Computed values

Q: What does HISS give for La2Pt4AlGe3 [P-4m2, #115]?
A: The density of states within about 0.4 eV of the Fermi energy is 0.404 states/eV per atom.

Q: What does PET-MAD-S 1.6 (machine-learned potential) give for the neutral point defect Ga_i in Pd6Ga8Al [R-3, #148] (30-atom supercell, elemental reference states)?
A: The formation enthalpy is 0.96 eV.

Task: estimate the SevenNet-l3i5 (machine-learned potential) result for the neutral point defect Va_Y (site 3 of 3) in Y8S7 [I4/mmm, #139] (30-atom supercell, S-rich conditions).
Answer: formation enthalpy -1.77 eV

Q: What does r2SCAN give for MnCr2TeO8 [Cmmm, #65] (remark: not the ground state; doubtful: the average over energy may be far from the value at the Fermi level itself, and can even change the other way)?
A: The electron spin polarization in an energy window around EF is 90.13 %.

Q: What does PBEsol give for MgPd2Cu (110) [Fm-3m, #225] (8.6 Å thick film)?
A: The computed band gap is 0.00 eV.

Q: What does r2SCAN+SOC give for Pd2PtGe2 (010) [Cmc21, #36] (20.4 Å thick film)?
A: The density of states within about 0.2 eV of the Fermi energy is 0.287 states/eV per atom.

Q: What does LMBJ give for Ti2N2S [Cmc21, #36] (remark: doubtful)?
A: The harmonic mean of the directional hole effective masses is 1.598 m₀.

Task: estimate the r2SCAN result for SrMgPdAg [R3m, #160].
Answer: density of states within about 0.2 eV of the Fermi energy 0.375 states/eV per atom and mean Fermi velocity ⟨vF⟩ 7.433 10⁵ m/s

Task: estimate the r2SCAN result for Ta5Mo (110) [P4/mmm, #123] (6.9 Å thick film).
Answer: density of states within about 0.2 eV of the Fermi energy 1.186 states/eV per atom

Q: What does r2SCAN give for the point defect Hf_Au in L12 Au3Cu (3.7% Hf doping)?
A: The a-axis lattice constant is 4.018 angstrom, the ⟨d⟩ from the doped site to its 12 NNs is 2.831 angstrom and the relative change in volume per atom is 0.605 %.

Q: What does r2SCAN give for Hf5Zr2N2 (010) [C2/m, #12] (8.8 Å thick film)?
A: The work function is 3.46 eV.

Task: estimate the optPBE-vdW result for the neutral point defect Va_Si (next to 4 Si) in a sheet of Si2Se (24 atoms per supercell) (remark: doubtful).
Answer: IP 5.20 eV

Q: What does HSE06 give for CoRe2O8 [P-3, #147]?
A: The maximum atom-resolved spin moment is 2.720 μ_B.

Task: estimate the HSE06 result for MgFeIr2 (110) [Fm-3m, #225] (4.3 Å thick film).
Answer: magnetization M 0.99 Bohr magnetons per atom

Q: What does PBEsol give for the neutral point defect Va_C (site 1 of 2) in Hf4C3Ge [P63/mmc, #194] (48 atoms per supercell)?
A: The density of states within about 0.4 eV of the Fermi energy is 0.265 states/eV per atom.

Task: estimate the BEEF-vdW result for a 2D sheet of Sn3O4 [P21/c, #14] (1L).
Answer: IP 5.52 eV

Task: estimate the r2SCAN result for BaMgO2 [Pnma, #62].
Answer: bulk modulus B 94 GPa

Q: What does r2SCAN give for the neutral point defect Va_Cd (site 2 of 2) in YCd2BiO6 [R3, #146] (30-atom supercell, elemental reference states)?
A: The formation enthalpy is 6.05 eV.

Task: estimate the HSE06 result for Cs2BaCd2Se4 [C2/m].
Answer: shortest interatomic distance d_min 2.592 angstrom

Q: What does PBEsol+D3(BJ) give for the neutral point defect Va_As (site 1 of 4) in ordered In0.5Ga0.5As [R3, #146] (32 atoms per supercell) (remark: doubtful: the moment doesn't fit the electron count, so bands are partly filled on this k-mesh)?
A: The computed widest gap in the density of states around EF is 0.203 eV and the computed energy separation between the highest filled and lowest empty states is 0.000 eV.
Experimentally, In0.5Ga0.5As (alloy) has a band gap of 0.8 eV (polycrystal, 100 K, direct, n = 5e16 to 2.5e18 cm-3, photoconductivity).

Task: estimate the r2SCAN result for the (110) surface of CsZnInP2 [C2/m] (11.9 Å film).
Answer: IP 3.22 eV

Q: What does HSE06+D3 give for a 2D sheet of In8TeS2Se5 [Pm, #6] (1L)?
A: The mean NN distance is 2.608 angstrom, the out-of-plane distance between the outermost atoms is 5.621 angstrom, the a-axis lattice constant is 4.024 angstrom and the unit-cell edge length b is 13.90 angstrom.

Q: What does Stillinger-Weber (force field) give for ordered HgSe0.5Te0.5 (100) [P-4m2, #115] (11.2 Å thick film)?
A: The surface energy γ is 0.46 J/m2.

Task: estimate the optB86b-vdW result for a neutral S vacancy in Be2Zn4SSe5 [P3m1] (48-atom cell, from the pure elements) (remark: doubtful: it includes the strain energy of another functional's geometry).
Answer: formation enthalpy 4.02 eV

Q: What does r2SCAN+rVV10 give for MgNb2S4 (001) [Pnnm, #58] (8.4 Å thick film)?
A: The IP is 4.37 eV.

Q: What does TASK give for Ni3Pd2Ag3 [C2]?
A: The density of states within about 0.4 eV of the Fermi energy is 0.989 states/eV per atom, the electron spin polarization in an energy window around EF is -72.27 % and the maximum atom-resolved spin moment is 0.729 μ_B.

Task: estimate the HSE06 result for LaAg5Zn7 [C2, #5].
Answer: density of states within about 0.4 eV of the Fermi energy 0.391 states/eV per atom

Task: estimate the r2SCAN result for YIr2GaSi (100) [P4/nmm, #129] (10.2 Å thick film).
Answer: surface energy γ 1.79 J/m2

Q: What does PBEsol give for the neutral point defect Cr_Al in WCrFeAl [F-43m, #216] (32 atoms per supercell)?
A: The density of states within about 0.4 eV of the Fermi energy is 0.844 states/eV per atom, the electron spin polarization in an energy window around EF is -32.36 %, the net spin magnetisation per cell is 4.986 μ_B and the maximum atom-resolved spin moment is 0.591 μ_B.

Q: What does PBEsol give for CaY2Pd (110) [P4/mmm, #123] (7.5 Å thick film)?
A: The surface energy γ is 0.82 J/m2.

Q: What does PBEsol give for SrNi2Ge (11-20) [R-3m, #166] (4.1 Å thick film)?
A: The work function is 3.53 eV.

Task: estimate the PBEsol+D3 result for BeZn2Te3 (100) [Imm2, #44] (10.4 Å thick film) (remark: doubtful: it includes the strain energy of another functional's geometry).
Answer: surface energy γ 0.60 J/m2